Simulation summary

Crystal & Space group & Case & Method & Remark & Result \\
\hline
reaction ZrCl$_{4}$* + AlH$_{2}$* → AlH$_{2}$Cl* + ZrCl$_{3}$* on Al-terminated D023-ZrAl$_{3}$(110) & - & - & RPBE//rev-vdW-DF2 & - & activation barrier from the separately adsorbed reactants 0.48 eV \\
α-alumina & - & Y–Zr complex (YAl–ZrAl), q = -1, S = 1, approximate C1 symmetry & DFT-HSE06 & - & net spin on all the Al atoms 0.06 electrons; net spin on all the O atoms 0.53 electrons; net spin on all the Y atoms 0.31 electrons; net spin on all the Zr atoms 1.10 electrons \\
Ge(110), with one H on each top Ge atom, after adsorbing 1.5 O per nm² & - & reaction 1/2 O2(g) → O(surface), 1.36 nm² cell & rev-vdW-DF2//r²SCAN+rVV10 & r2SCAN+rVV10 missed its lab check on metals & mean reaction energy (from zero up to this coverage) -2.62 eV; mean reaction energy (from 0.7 per nm² up to this coverage) -2.71 eV \\
VN (vanadium nitride) & P$\bar{6}$m2 & Sn diffusing by the vacancy mechanism, on the V sublattice, in a pair with one V vacancy & PBEsol on r²SCAN geometries & not checked against measurements; a structure wasn't relaxed in its final electronic state; activation energies built on it missed their lab check & migration barrier (within the (001) plane) 2.84 eV; upper bound on the migration barrier (in all three dimensions) 3.03 eV; top of the highest hop in which the guest moves (above the lowest guest-vacancy pair) 1.59 eV \\
argutite (germanium dioxide) & - & Pd substitutional on Ge (PdGe), paramagnetic S = 1/2 center, net charge -1, roughly C2h geometry & DFT-HSE06 & - & net spin on all the Ge atoms 0.02 electrons; net spin on all the O atoms 0.31 electrons; net spin on all the Pd atoms 0.66 electrons \\
SiO$_{2}$ (amorphous, OH coverage 4.1 nm⁻²) & - & reaction O-SiH2Me* + H2O → O-SiHMe(OH)* + H2 (co-reactant's ligand exchange; following O-H* + SiH3Me → O-SiH2Me* + H2; the grafted Si is bonded to one O of the surface), cell area 1.45 nm² & transition-state theory on rev-vdW-DF2//r²SCAN+rVV10 & r2SCAN+rVV10 missed its lab check on barriers; one patch of a glass that a learned potential made & log10 of the rate of crossing the barrier in s⁻¹ (from the gas at 1 Torr, per free site, 100 °C) -6.9; log10 of the rate of crossing the barrier in s⁻¹ (from the gas at 1 Torr, per free site, 200 °C) -5.4; log10 of the rate of crossing the barrier in s⁻¹ (from the gas at 1 Torr, per free site, 300 °C) -4.4; log10 of the rate of crossing the barrier in s⁻¹ (from the gas at 1 Torr, per free site, 400 °C) -3.7; log10 of the rate constant of crossing the barrier in s⁻¹ (from the adsorbed state, 100 °C) -4.1; log10 of the rate constant of crossing the barrier in s⁻¹ (from the adsorbed state, 200 °C) -1.0 \\
baddeleyite (zirconia) & - & Sc–H complex (Sc$_{Zr}$–H$_{i}$), charge +1, spin 1/2, about C1 symmetry, nucleus: Zr with 7 O at 2.02 to 2.29 Å, 2.18 Å from the atom with the most spin & DD-PBE0 on HSE06 geometries & a lower, rearranged state exists; the isotropic part is numerically unsure by about 3 MHz; the isotropic part lacks core polarization & isotropic ⁹¹Zr hyperfine coupling a 10.5 MHz \\
thermal ALD of Co on Co(0001) from CoCp2, then O$_{2}$, then CH$_{3}$OH & - & doses: 10 Pa for 2 s then 100 Pa for 10 s then 100 Pa for 10 s, with 5 s purges & a mean-field microkinetic model on RPBE//rev-vdW-DF2 (worse than guessing on published processes) & this model missed its lab check; the model has no sink for the precursor's carbon, so any that stays limits growth; saturation is unsure, as dense layers rebuild the surface; no growth of Co, with solid Co3O4 favoured; that may be false, as this functional puts deposition too far uphill & net Co growth per cycle (100 °C) 0.00 atoms/nm²; net Co growth per cycle (200 °C) 0.00 atoms/nm²; net Co growth per cycle (300 °C) 0.00 atoms/nm²; net Co growth per cycle (400 °C) 0.00 atoms/nm² \\
gas-phase dissociative electron attachment e⁻ + Ta(NtBu)Br → TaBr + NtBu⁻ & - & - & CCSD(T)//ωB97X-D3(BJ) & not checked against measurements; includes a large, rough spin-orbit shift; a ground state's spin is unsure & thermochemical threshold energy at 0 K 5.80 eV \\
individual Al adatom on Au(111) at +1.5% (tensile) in-plane biaxial strain & - & - & RPBE & the same calculation in r2SCAN+rVV10 missed its lab check on metal adatoms; the adatom is metastable, as it's lower once it enters or rearranges the surface & adsorption energy from the free atom (negative if bound) -3.069 eV \\
reaction Al(CH3CH(CH2)CH3)2(iPr-amd)* → Al(CH3CH(CH2)CH3)2* + iPr-amd* on Al-terminated NiAl(100) & - & iPr-amd: N,N'-diisopropylacetamidinate & rev-vdW-DF2 & this method puts whole depositions too far uphill & reaction energy (each species adsorbed separately) -0.92 eV \\
Cl interstitial in an amorphous Ga-Zn mixed oxide (Ga:Zn = 1:2 by moles of metal) & - & at a site where it rests at charge -1 as a chloride ion, with Cl bonded to Zn at 2.29 Å, Zn at 2.59 Å, Zn at 2.78 Å, Zn at 2.79 Å, Fermi level at the conduction band minimum, against ½Cl2 & HISS & a learned potential made the glass; not checked against measurements; one site in one model; includes a lasting rearrangement of the glass & formation energy (charge -1) -1.80 eV \\
gaseous WO2S & - & name: dioxosulfidotungsten & binary-encounter-Bethe (BEB) theory on G0W0 levels//ωB97X-D3(BJ) & not checked against measurements & total electron-impact ionization cross section at 10 eV 0.0154 Å²; total electron-impact ionization cross section at 12 eV 0.554 Å²; total electron-impact ionization cross section at 15 eV 2.06 Å²; total electron-impact ionization cross section at 20 eV 4.77 Å²; total electron-impact ionization cross section at 30 eV 8.30 Å²; total electron-impact ionization cross section at 50 eV 11.1 Å² \\
amorphous ZrO$_{2}$ sandwiched between TiN(001) electrodes with 5.2 additional O atoms/nm² & - & O atom (bonded to 2 Zr at 1.96 to 2.11 Å with an angle of 120°; 1.4 Å from the defect's centre; 4.3 Å into the amorphous ZrO2 from the electrode's outer plane) at an O vacancy (4.1 Å into the amorphous ZrO2 from the electrode's outer plane) in a stack & PBEsol ΔSCF on r²SCAN geometries & atoms' shifts narrowly missed their lab check; one small model of the interface; includes a wider rearrangement of the stack; atoms move off their sites; a lower structure may be missing; the oxide's binding energies are probably too high & core-level O 1s binding energy (from the Fermi level, calibrated to one measured line) 530.27 eV \\
amorphous In-Ga-Zn oxide (In:Ga:Zn = 3:1:2) & - & Ga atom (bonded to 4 O; 2.27 Å from the defect) at interstitial H (charge -1; as a hydroxyl; nearest metals Ga at 2.3 Å, Zn at 2.6 Å, In at 2.7 Å, Ga at 2.8 Å and In at 2.8 Å) & DFT-r2SCAN & such values missed their lab check; a learned potential made the glass; it may ionize in a larger cell; metals trap two of the electrons, and in HSE06 such forms are almost never as stable as charge +1; the sign means little, as η is near 1 & quadrupole coupling C_Q of ⁷¹Ga 13.1 MHz; field-gradient asymmetry η 0.94 \\
ZnSe (F-43m) at a substitutional Br doping level of 6.9×10²⁰ cm⁻³ (Se-site dopant fraction x = 3.12%) & - & periodic neutral impurities, r2SCAN lattice of the undoped host, spin-orbit coupling neglected & TASK on r²SCAN geometries & not checked against measurements & number of free electrons per dopant 1 \\